Calculated properties

## cubic ordered CdTe0.75Se0.25 (space group #215), iodine-on-selenium substitution (I_Se), sublattice concentration 1/4
rSCAN results
calculated maximum gap around the Fermi energy: 1.020 eV
calculated gap between the highest occupied and lowest unoccupied levels: 0.000 eV

## 2H-tungsten(IV) sulfide (space group #194), with +4.5% equibiaxial strain applied parallel to (0001)
r2SCAN meta-GGA results
calculated maximum gap around the Fermi energy: 0.471 eV
calculated gap between the highest occupied and lowest unoccupied levels: 0.471 eV
observed: unstrained WS2 (P63/mmc): band gap 1.4 eV (bulk, indirect)

## monoclinic Al4 As2 Ga2 P1 Sb3 (space group #6), tin-on-gallium substitution (Sn_Ga) (next to 1 As, 1 P and 2 Sb), sublattice concentration 1/4
DFT (PBE) results
calculated maximum gap around the Fermi energy: 0.288 eV
calculated gap between the highest occupied and lowest unoccupied levels: 0.000 eV

## WMo3S8 (space group Pmm2)
HSE06@PBE results
calculated maximum gap around the Fermi energy: 1.289 eV
calculated gap between the highest occupied and lowest unoccupied levels: 1.289 eV

## monoclinic ordered Ge0.4Si0.6 (space group #12), antimony-on-germanium substitution (Sb_Ge) (next to 3 Ge and 1 Si), sublattice concentration 1/12
DFT (PBEsol) results
remark: doubtful: the cell isn't fully relaxed
calculated maximum gap around the Fermi energy: 0.246 eV
calculated gap between the highest occupied and lowest unoccupied levels: 0.000 eV

## tetragonal Hf2 N2 O1 (space group #139)
HSE06@PBE results
calculated maximum gap around the Fermi energy: 3.157 eV
calculated gap between the highest occupied and lowest unoccupied levels: 3.157 eV

## orthorhombic ordered Ge0.0625Si0.9375 (space group #38)
HSE06 hybrid DFT results
calculated maximum gap around the Fermi energy: 1.129 eV
calculated gap between the highest occupied and lowest unoccupied levels: 1.129 eV

## trigonal ordered Ga0.5Al0.5N (space group #156), zinc-on-gallium substitution (Zn_Ga) (site 2 of 2), sublattice concentration 1/8
LAK results
calculated maximum gap around the Fermi energy: 3.463 eV
calculated gap between the highest occupied and lowest unoccupied levels: 0.000 eV

## Li2TaNbO6 (space group R3)
HSE06 hybrid DFT results
calculated maximum gap around the Fermi energy: 5.048 eV
calculated gap between the highest occupied and lowest unoccupied levels: 5.048 eV

## β-trigermanium tetranitride (space group #176)
HSE03 results
calculated maximum gap around the Fermi energy: 3.249 eV
calculated gap between the highest occupied and lowest unoccupied levels: 3.249 eV

## monoclinic ordered MgGa0.5Al1.5O4 (space group #12), neutral oxygen-site vacancy (V_O) (next to 2 Al, 1 Ga and 1 Mg), cell size N_atoms = 28
PBE0@PBE results
calculated maximum gap around the Fermi energy: 4.242 eV
calculated gap between the highest occupied and lowest unoccupied levels: 4.242 eV

## HfZrTi2O8 (space group Imm2)
DFT (PBE) results
calculated maximum gap around the Fermi energy: 2.311 eV
calculated gap between the highest occupied and lowest unoccupied levels: 2.311 eV